DD-RSH-CAM run on tetragonal TaPO5 (space group P4/nmm), neutral Ta monovacancy (V_Ta), 28-site supercell (remark: doubtful: differences from other cells or methods may come from unequal k-meshes, smearings or other settings) finished: max. atomic spin moment m_s = 1.897 μ_B
HSEsol run on orthorhombic La2In (space group Pnma) finished: density of states N(E) averaged over approximately E_F ± 0.4 eV = 0.892 states/eV per atom